Q: What does DFT-r2SCAN give for ordered Sn1.5Ge0.5C [Cm]?
A: The mean distance from the Sn site to its first shell of neighbours is 2.253 Å.